{"formula": "amorphous InGaZnO4 (cooled at 270 K/ps)", "case": "O atom (bonded to 1 In, 1 Ga and 1 Zn; 2.77 Å from the defect) at interstitial H (charge -1; as H on metal; nearest metals Zn at 1.6 Å, In at 1.8 Å, Ga at 2.5 Å, Zn at 3.0 Å and In at 3.2 Å)", "xc": "LAK on r²SCAN geometries", "remark": "such values missed their lab check; a learned potential made the glass; usually not the lowest form at this charge", "oxygen-17 quadrupolar coupling C_Q [MHz]": -4.69}
{"formula": "indium zinc oxide (amorphous, 5 In per 1 Zn)", "case": "O atom (bonded to 3 In and 1 Zn; 3.61 Å from the defect) at an O vacancy holding two H (charge 0; as two H on metals; the missing O was bonded to 3 In; nearest metals In at 2.0 Å, In at 2.1 Å, In at 2.3 Å, In at 2.8 Å and In at 3.3 Å)", "xc": "r2SCAN", "remark": "such values missed their lab check; a learned potential made the glass", "oxygen-17 quadrupolar coupling C_Q [MHz]": -0.95, "EFG asymmetry parameter η": 0.46}
{"formula": "amorphous oxide with a metal composition of In:Ga:Zn = 1:1:4", "case": "O atom (bonded to 1 Ga and 3 Zn at 1.83 to 2.12 Å), pristine, quenched model 2", "xc": "r2SCAN", "remark": "such values missed their lab check; a learned potential made the glass", "oxygen-17 quadrupolar coupling C_Q [MHz]": -3.19, "EFG asymmetry parameter η": 0.62}
{"formula": "amorphous oxide with a metal composition of In:Ga:Zn = 2:2:1", "case": "O atom (bonded to 1 In, 1 Ga and 1 Zn; to 2 In, 1 Ga and 1 Zn without the defect; 2.92 Å from the defect) at interstitial H (charge -1; as a hydroxyl; nearest metals Zn at 2.3 Å, Ga at 2.4 Å, Ga at 2.4 Å, In at 2.8 Å and In at 2.9 Å)", "xc": "HSE06 on r²SCAN geometries", "remark": "such values missed their lab check; a learned potential made the glass; it may ionize in a larger cell; metals trap two of the electrons, and in HSE06 such forms are almost never as stable as charge +1", "oxygen-17 quadrupolar coupling C_Q [MHz]": 5.23}